First-principles data

Compound  Symmetry  System  Functional  Remark  Result
the gas-phase protolysis SiHCl2OH + H2O → SiHCl(OH)2 + HCl  -  -  transition-state theory with Eckart tunneling on ωB97M-V//ωB97X-D3(BJ)  this method missed its lab check on rates; part of the path wasn't followed, so the barrier may be higher  log10 P_rxn (per collision, T = 100 °C, high-pressure limit) -12.5; log10 P_rxn (per collision, T = 200 °C, high-pressure limit) -10.9; log10 P_rxn (per collision, T = 300 °C, high-pressure limit) -9.9; log10 P_rxn (per collision, T = 400 °C, high-pressure limit) -9.1
CoSi2  Fm-3m  off-center O on Si's site  RPBE  not checked against measurements  E_f − E_f,min for O sites, Co-rich limit bounded by zero native defect formation energy 1.29 eV
pristine (100) facet of TiN  -  one impact of a neutral 25 eV Xe atom, 0° incidence (along the surface normal), flight line 1.08 Å from N at the top and 1.12 Å from Ti 0.2 Å beneath the top, slab temperature 0 K, depth = distance below the highest host atom, negative if above  r2SCAN molecular dynamics  one trajectory, not a mean  kinetic energy (KE) of the substrate atoms at a simulation time of 1.3 fs 0.00 eV; kinetic energy (KE) of the substrate atoms at a simulation time of 11.6 fs 0.00 eV; kinetic energy (KE) of the substrate atoms at a simulation time of 22.3 fs 0.00 eV; kinetic energy (KE) of the substrate atoms at a simulation time of 33.1 fs 0.05 eV; kinetic energy (KE) of the substrate atoms at a simulation time of 44.4 fs 0.67 eV; kinetic energy (KE) of the substrate atoms at a simulation time of 55 fs 3.73 eV
cubic InP  #216  In vacancy paired with a P-on-In antisite defect, charge -1, atom: In with 4 P at 2.52 to 2.60 Å, 4.0 Å from the defect  r2SCAN meta-GGA  -  QTAIM atomic charge of In in the ground state 0.79 e; change in In Bader charge relative to the perfect crystal -0.03 e
InGaZnO4 (amorphous, surface OH: 6.9 nm⁻²)  -  gain peak (mostly the O-H stretch of hydrogen-bonded OH bonded to two Zn) in the infrared difference spectrum (after less before, reacting groups only, field normal to the surface, 20 cm-1 line width) of the step O-H* + Si(OEt)4 → O-Si(OEt)3* + EtOH, cell covering 1.2 square nanometres  r2SCAN+rVV10  such values missed their lab check in r2SCAN+rVV10; one small patch, and a learned potential made the glass; the product may have lower forms  harmonic frequency 3567 cm^-1
bare Mo(110)  -  band of the Si-H stretch of SiH bonded to three Mo (one mode per cell) at the reacting site after the step SiH4 → SiH3* + H*, 1.1 nm² cell  rev-vdW-DF2  such values missed their lab check in r2SCAN+rVV10; the product may have lower forms  harmonic frequency 2123 cm^-1
amorphous gallium zinc oxide with an atomic Ga:Zn ratio of 1:2  -  O atom (bonded to 4 Zn; 2.82 Å from the defect) at an O vacancy holding two H (charge +2; as one H on metal and a hydroxyl; the missing O was bonded to 1 Ga and 3 Zn; nearest metals Ga at 1.7 Å, Zn at 2.1 Å, Zn at 2.3 Å, Zn at 2.9 Å and Ga at 3.4 Å)  r2SCAN meta-GGA  not checked against measurements; a learned potential made the glass; without the cell's charged background, about 0.2 eV higher per unit of positive charge; with the core hole its sign may differ  initial-state O 1s binding energy relative to the average for oxygen in the defect-free film 0.08 eV; initial-state O 1s core-level shift (CLS) from the same atom's binding energy in the pristine structure 0.23 eV
amorphous gallium zinc oxide with an atomic Ga:Zn ratio of 1:1  -  O atom (bonded to 3 Ga and 1 Zn; to 3 Ga without the defect; 2.82 Å from the defect) at interstitial H (charge -1; as H on metal; nearest metals Zn at 1.6 Å, Zn at 2.2 Å, Zn at 2.4 Å, Zn at 2.8 Å and Ga at 2.8 Å)  HSE06 on r2SCAN geometries  such values missed their lab check; a learned potential made the glass; usually not the lowest form at this charge; includes a lasting rearrangement of the glass  ¹⁷O QCC (C_Q) 3.08 MHz